Task: estimate the LAK result for YCoSi2 (space group Cmcm, orthorhombic) (remark: not checked against measurements).
Answer: specific Sharvin conductance, (001) plane 0.745 ×10¹⁵ S/m², specific Sharvin conductance, (100) plane 0.622 ×10¹⁵ S/m², specific Sharvin conductance, (010) plane 0.310 ×10¹⁵ S/m², specific Sharvin conductance, (110) plane 0.611 ×10¹⁵ S/m², specific Sharvin conductance, (101) plane 0.693 ×10¹⁵ S/m² and specific Sharvin conductance, (011) plane 0.730 ×10¹⁵ S/m²

Task: estimate the r²SCAN+rVV10 result for a gain peak (mostly the wag of CH2 bonded to C and N) in the infrared difference spectrum (after less before, reacting groups only, field normal to the surface, 20 cm-1 line width) of the step O-H* + (O)2Hf(NEtMe)2* → (O)3Hf(NEtMe)* + HNEtMe (earlier: Hf(NEtMe)4 binds at O-H and loses NEtMe as HNEtMe, then the grafted group loses NEtMe as HNEtMe to another O-H) on a-SiO2 surface at a coverage of 4.1 OH/nm² (supercell cross-section 1.5 nm²) (remark: not checked against measurements; one small patch, and a learned potential made the glass; the product may have lower forms).
Answer: IR intensity increase ΔI per cell, as one line of the same peak height 11 km/mol

Task: estimate the r²SCAN result for an O atom (bonded to 4 In and 1 Zn; 3.94 Å from the defect) at interstitial H (charge -1; as a hydroxyl; nearest metals In at 2.4 Å, In at 2.7 Å, In at 2.8 Å, Ga at 2.9 Å and In at 3.4 Å) in amorphous oxide with a metal composition of In:Ga:Zn = 10:1:1 (remark: such values missed their lab check; a learned potential made the glass; the structure isn't a minimum in HSE06; it may ionize in a larger cell; metals trap two of the electrons, and in HSE06 such forms are almost never as stable as charge +1; includes a lasting rearrangement of the glass).
Answer: ¹⁷O quadrupolar coupling constant C_Q -0.92 MHz and asymmetry parameter η of the electric field gradient tensor 0.60

Q: What does transition-state theory on PBEsol with r²SCAN+rVV10's prefactor give for an isolated Co adatom on Cu(111) with 25% Ti in the top layer (remark: not checked against measurements; the adatom is metastable, as it's lower once it enters or rearranges the surface; functionals disagree on its spin; the added element's arrangement is assumed)?
A: The hop frequency per pathway in the easiest direction at 25 °C is 390 s⁻¹, the hop frequency per pathway in the easiest direction at 100 °C is 35000 s⁻¹, the hop frequency per pathway in the easiest direction at 250 °C is 6e+06 s⁻¹ and the hop frequency per pathway in the easiest direction at 400 °C is 1e+08 s⁻¹.

Task: estimate the HISS result for an interstitial H atom close to the interface between SiO2 and Si(001) (model no. 3) (1.3 Å into amorphous SiO2 from interface 1, bonded to 1 Si at charge +1 and to 1 Si at charge -1, EF at the Si VBM, H2 molecule reference) (remark: one site in one model; not checked against measurements).
Answer: formation energy (q = +1) -0.66 eV

Q: What does RPBE on r²SCAN+rVV10 geometries give for a shorted capacitor of polar (Pca21) Hf0.5Zr0.5O2 (001) on Ti-ended TiN(111) and under Ta(110) (8 cation planes thick, ordered alloy, rock-salt TiN and bcc Ta strained to fit the film, abrupt single-domain model, polarization counted from cubic fluorite, polarized away from the top interface) (remark: not checked against measurements; the film became distorted at an interface)?
A: The electric field across the film thickness (negative when opposing the polarisation) is -3.4 MV/cm.

Q: What does r²SCAN on HSE06 geometries give for the In–H complex (In_{Hf}–H_{i}) in monoclinic hafnium dioxide (charge +1, spin 1/2, about C1 symmetry, nucleus: O with 3 Hf at 2.17 to 2.27 Å and 1 In at 2.19 Å, 2.61 Å from the atom with the most spin) (remark: in a test radical the isotropic part was over 25% off the all-electron value)?
A: The isotropic hyperfine interaction with the oxygen-17 nucleus is -2.62 MHz and the ¹⁷O anisotropic HFCC A_aniso (A∥ = A_iso + 2A_aniso) is -4.73 MHz.

Task: estimate the rev-vdW-DF2 result for Si3H8 adsorbed on Si-terminated IrSi(011) (axes b < a < c) precovered with 4.4 PF3 per nm² (cell cross-section 1.57 nm^2) (remark: this method missed its lab check on clean surfaces; an adsorbed state may be short-lived; it may split as it lands; it binds differently on the clean surface).
Answer: change in E_ads with respect to the pristine surface (positive = less strongly bound) 0.20 eV

Task: estimate the HSE06 + transition-state theory with a kT/h prefactor result for dangling bond on a silicon atom with two Si and one O nearest neighbors, in the vicinity of the HfSiO4/Si(001) interface (0.7 Å into the Si from interface 1, the upper (001) face of Si against HfSiO4, total charge 0, reaction: Si-H + HCl → Si-Cl + H2) (remark: one path at one site in one model; not checked against measurements).
Answer: log10 of the zero-point-energy-corrected forward reaction frequency in Hz (s⁻¹) at 125 °C 4.3 and log10 of the zero-point-energy-corrected forward reaction frequency in Hz (s⁻¹) at 400 °C 8.1

Q: What does r²SCAN on r²SCAN+rVV10 geometries give for the 6-cation-layer free-standing (10-10) slab of hexagonal wurtzite AlN (P63mc) (bare 3×2 supercell of 92 Å² with 1 La substituting for Al, dopants in the surface cation layer) (remark: not checked against measurements)?
A: The solution energy (taking up rock-salt LaN and giving off wurtzite AlN) is -1.311 eV per La and the doping-induced shift of the dopant-side vacuum level relative to the far-side vacuum level is -1.11 eV.

Task: estimate the r²SCAN+rVV10 with HSE06 band edges result for a Si interstitial defect (Si_{i}) in ordered Mg0.5Zn0.5Se (space group P-4m2, tetragonal) (atomically ordered alloy, growth limit most favourable to defect formation, silicon chemical potential of 0 eV measured from the element) (remark: a lower state may be missing; an unsure finite-size correction; not checked against measurements).
Answer: formation energy in the +3 charge state with the Fermi level at the valence band maximum 0.08 eV

Q: What does ωB97X-D3(BJ) give for the reactant complex of the gas-phase ligand exchange Cu(P(CH3)3)(acac) + SiH3N(CH3)2 → Cu(N(CH3)2)(P(CH3)3) + SiH3OC(CH3)(CHC(CH3)(O)) (singlet; acac: acetylacetonate)?
A: The r(Si–O) for the bond made in the reaction is 3.77 Å and the MBO(Si–O) for the bond formed during the reaction is 0.00.

Task: estimate the r²SCAN molecular dynamics result for the recoil ejection of Ni from the surface of pristine Ni(111) (outermost nickel atom, bonded to 9 Ni neighbors in the surface, launched outward along the normal with 6.479 eV, 0.62 nm² surface cell at 0 K, one trajectory).
Answer: elevation of Ni relative to its starting height at an elapsed time of 12.95 fs 0.59 Å, elevation of Ni relative to its starting height at an elapsed time of 23.6 fs 1.03 Å, elevation of Ni relative to its starting height at an elapsed time of 37.53 fs 1.57 Å, elevation of Ni relative to its starting height at an elapsed time of 50.78 fs 2.01 Å, elevation of Ni relative to its starting height at an elapsed time of 69.83 fs 2.54 Å and elevation of Ni relative to its starting height at an elapsed time of 93.97 fs 3.07 Å

Q: What does r²SCAN+rVV10 give for an antiparallel bilayer of MgCl2 on SnS2 with its upper layer shifted 1/6 of the cell's long diagonal from AbC CbA stacking (heterostructure strained to a common lattice, labels start at the bottom plane, capital letters mark anions, AbC AcB stacking sits at 1/3) (remark: not checked against measurements)?
A: The energy measured from that of the AbC AcB stacking sequence is 33.70 meV per unit cell, the vdW gap d_vdW (atomic plane to atomic plane) is 3.490 Å and the potential step (top vacuum minus bottom vacuum) is 51.6 mV.

Q: What does LAK on r²SCAN geometries give for an O atom (bonded to 3 Ga; 3.80 Å from the defect) at an O vacancy (charge 0; the missing O was bonded to 1 In and 2 Ga; nearest metals Ga at 1.6 Å, Ga at 2.1 Å, In at 2.2 Å, Ga at 3.0 Å and Ga at 3.3 Å) in amorphous oxide of In and Ga in the atomic ratio 1:5 (remark: such values missed their lab check; a learned potential made the glass)?
A: The ¹⁷O quadrupolar coupling constant C_Q is 4.48 MHz.

Task: estimate the HSE06 on r²SCAN+rVV10 geometries result for hexagonal WSe2 (2H, P63/mmc) with 6.25% O occupancy of the Se site (2.0×10²¹ O atoms/cm³) (layered bulk, neutral dopants in a periodic supercell, undoped r2SCAN+rVV10 lattice parameters, without SOC) (remark: not checked against measurements).
Answer: dopant-induced VB edge shift (host-core reference) 0.165 eV, unfolded spectral weight of the valence band maximum 86 %, O character at the top of the valence band 6.8 %, change in CBM energy due to doping, with the host atom cores as reference 0.148 eV, unfolded spectral weight of the conduction band minimum 85 % and O contribution to the conduction band minimum 1.1 %